First-principles data

Y8Si3Te4Se (R-3m, No. 166)
functional: r2SCAN+rVV10
average QTAIM atomic volume of Y: 16.5 Å^3
average QTAIM atomic volume of Si: 35.2 Å^3
average QTAIM atomic volume of Te: 40.3 Å^3
average QTAIM atomic volume of Se: 32.8 Å^3

Y3Ni2Rh7 (R-3m, No. 166)
functional: r²SCAN
average QTAIM atomic volume of Y: 14.6 Å^3
average QTAIM atomic volume of Ni: 12.6 Å^3
average QTAIM atomic volume of Rh: 18.4 Å^3